Computed values

Formula	Symmetry	System	Method	Remark	Result
gaseous Al(OAc)2	-	name: bis(acetato)aluminium	r2SCAN-D4//ωB97X-D3(BJ)	not checked against measurements	vertical ionization energy 7.13 eV; adiabatic ionisation potential (AIP) 5.53 eV; VEA 0.24 eV; AEA (anion rearranges) 0.92 eV; vertical detachment energy of the rearranged anion 2.67 eV
4H-SiC	P63mc	Ge migration by the interstitial mechanism, path: the lowest for long-range travel within one plane, charge +2	r²SCAN	a rival form or path lies close; not checked against measurements	pressure derivative of the migration barrier, dE_m/dP 1.8 Å^3; slope of migration energy vs. tensile biaxial strain in the (001) plane -95 meV/%; min. dE_m/dε over orientations (uniaxial stress ∥ [100], tensile ε > 0) -80 meV/%; (∂Em/∂ε)_max over orientations, uniaxial stress along [100], tension positive 25 meV/%
a-InGaZnO (In:Ga:Zn = 2:1:2)	-	Zn atom (neighbours O at 1.93, 1.98, 2.01 and 2.04 Å; nearest metal Zn at 3.02 Å; 3.02 Å from the defect) at interstitial H (charge +1; as a hydroxyl; nearest metals Ga at 2.4 Å, In at 2.4 Å, In at 2.7 Å, Zn at 2.8 Å and Zn at 3.0 Å)	r²SCAN	not checked against measurements; a learned potential made the glass; without the cell's charged background, about 0.2 eV higher per unit of positive charge; with the core hole its sign may differ	Zn 1s XPS binding energy shift (initial-state approximation) referenced to the mean of all Zn sites in the defect-free film -0.11 eV; initial-state Zn 1s core-level binding energy shift relative to the same atom in the defect-free structure 0.50 eV
Ni(CH2CHCH2)Cp adsorbed on Si-terminated NiSi2(111) precovered with 5.2 I per nm²	-	periodic surface cell of 1.15 square nanometres	r2SCAN+rVV10//rev-vdW-DF2	the same calculation in rev-vdW-DF2 missed its lab check on clean surfaces	formation energy (against Ni(CH2CHCH2)Cp(g)) -1.14 eV
reaction Mo((CH3)3CN)2(N(CH3)2)2* → Mo((CH3)3CN)2(CH3NCH2)(N(CH3)2)* + H* on Mo(110) precovered with 9.1 NH per nm²	-	periodic surface cell of 1.75 square nanometres	harmonic transition-state theory on RPBE//rev-vdW-DF2	the layer rearranges into a higher form than its reference, and a lower one may exist; may be too fast, as any rise to the separated fragments isn't counted	log10 of the probability of reaction per impinging gas molecule at 300 °C, provided the layer does not block it -56.9
cubic copper	Fm3̄m	{100}-microfaceted close-packed step (A step) on the (111) surface, one atomic layer in height, derived from (223) without reconstruction, steps separated by terraces of width 10.2 Å	LDA on rescaled PBEsol geometries	such dipoles came out smaller than the few measured ones	dipole moment per step-edge period μ_step (positive for a work function decrease) 0.122 D
amorphous Al₂O₃ with 7.2×10¹⁴ OH/cm²	-	inhibitor layer of 2,2,6,6-tetramethyl-3,5-heptanedione (enol) (bound by Hthd + OH* → C11H19O2* + H2O), 1.11 nm² periodic slab model	HSE06-D3(BJ)//r2SCAN+rVV10	r2SCAN+rVV10 missed its lab check on layers' densities and losses; one patch of a glass that a learned potential made; the slab has a lower form	incremental reaction energy per molecule from 0 to 0.9 molecules per nm² -0.99 eV; incremental reaction energy per molecule from 0.9 to 1.8 molecules per nm² -0.90 eV; incremental reaction energy per molecule from 1.8 to 2.7 molecules per nm² 3.34 eV
amorphous SiO2 with 4.1 OH per nm²	-	bis(ethylcyclopentadienyl)ruthenium adsorbed on a full inhibitor layer of hexamethyldisilazane (bound by SiMe3(NHSiMe3) + H* → SiC3H9* + SiC3H11N; 2.8 per nm²), less one molecule per cell,, 1.45 nm² cell	transition-state theory on HSE06-D3(BJ)//r2SCAN+rVV10	not checked against measurements; one patch of a glass that a learned potential made; the slab has a lower form; with estimated vibrations	Arrhenius Ea for molecular desorption at 250 °C 0.71 eV; log10 k_des (k_des in s⁻¹) for desorption of the intact molecule at 150 °C 9.8; log10 k_des (k_des in s⁻¹) for desorption of the intact molecule at 250 °C 11.4; log10 k_des (k_des in s⁻¹) for desorption of the intact molecule at 350 °C 12.5
Si(100)-(2×1):H with one H per dimer atom versus amorphous SiO₂ with 4.1 OH nm⁻²	-	initial uptake of methoxo(methyl)bis(methylcyclopentadienyl)hafnium with no inhibitor, at 10 Pa precursor	transition-state theory on optB88-vdW//r2SCAN+rVV10 (no better than guessing on published processes)	r2SCAN+rVV10 missed its lab check on sticking probabilities; first steps on ideal surfaces, not a film's selectivity; one patch of a glass that a learned potential made; the reference surface relaxed to a lower form; the slab has a lower form; this approach missed its lab check on selectivity; uptake on H-terminated Si may be too low	log10 of the ratio of the uptake rate on H-terminated Si to that on SiO₂ at 150 °C -12.7; log10 of the ratio of the uptake rate on H-terminated Si to that on SiO₂ at 250 °C -11.3; log10 of the ratio of the uptake rate on H-terminated Si to that on SiO₂ at 350 °C -10.3
hexagonal Zr₅Pb₃Sn	P6₃/mcm	geometry optimized at the r²SCAN level	LAK + Boltzmann transport with a constant mean free path	the same calculation in r2SCAN missed its lab check; so anisotropic that a polycrystal's value can lie far from the mean	295 K ordinary Hall coeff. (low field, B along a, − for electrons, + for holes) -0.477 ×10⁻¹⁰ m³/C; normal Hall coefficient at 295 K in a weak magnetic field parallel to c (negative for n-type conduction) 7.69 ×10⁻¹⁰ m³/C; direction-averaged ordinary low-field Hall coefficient RH at 295 K (negative for electrons) 2.25 ×10⁻¹⁰ m³/C
Si on Te's site in free-standing monolayer 2H-MoTe2	-	-	rev-vdW-DF2	-	favoured charge state q for EF in the middle of the gap 0.00 e
HfO₂(1̄11) (monoclinic, fluorinated, F coverage 18.3 nm⁻²)	-	surface Hf atom (bonded to 5 F and 4 O; 2.1 Å below the surface's top heavy atom; one of 3 alike)	r2SCAN ΔSCF on r2SCAN+rVV10 geometries	its lab check passed, but had no case like this; the surface is metastable, as it has a lower form; its calibration, in a metal, may not carry over; less sure for a transition metal in a compound	vacuum-referenced Hf 4f7/2 core-level binding energy calibrated against one experimental peak 25.17 eV